First-principles data

crystal, system, functional, remark, q_IAO(O) in the ground state [e]
(001) silicon with HfO2 over an interlayer of SiO2, O atom (bonded to 1 Si at 1.61 Å and 1 Hf at 1.89 Å with an angle of 133°; 1.8 Å into the amorphous HfO2 from the SiO2/HfO2 interface nearest the channel's lower face) in a stack, DFT-HSE06, one small model of the interface, -0.80
SiO2/Si(111) interface, "O atom (bonded to 2 Si at 1.60 to 1.65 Å with an angle of 151°; 3.9 Å from the defect's centre; 0.9 Å into the amorphous SiO2 from the interface) at a Si dangling bond (backed by three Si, a centre of the Pb family) (charge 0; spin moment 1 μB; 0.8 Å into the Si from the interface) in a stack", DFT-HSE06, one small model of the interface, -0.90
Si4O5N2/Si(001) interface, O atom (bonded to 2 Si at 1.64 Å with an angle of 176°; 1.0 Å from the defect's centre; 1.0 Å into the Si from the interface) at a Si vacancy (charge -2; 0.6 Å into the Si from the interface) in a stack, DFT-HSE06, one small model of the interface; atoms move off their sites, -0.90
non-crystalline ZrO2 layer over a non-crystalline Al2O3 underlayer, O atom (bonded to 3 Zr at 2.07 to 2.21 Å; 5.8 Å into the amorphous ZrO2 from the interface) in a stack, DFT-HSE06, one small model of the interface, -0.81